PBE gives Cu₂CdSn intermetallic (space group P6̄m2, #187) a cell parameter a of 4.202 angstrom, a unit-cell parameter c of 5.003 angstrom, a density of 7.775 g/cc, a mean nearest-neighbour (NN) spacing of 2.612 angstrom, a shortest Sn–neighbor distance in the first coordination shell of 2.728 angstrom and a maximum first-shell bond length around tin of 2.728 angstrom.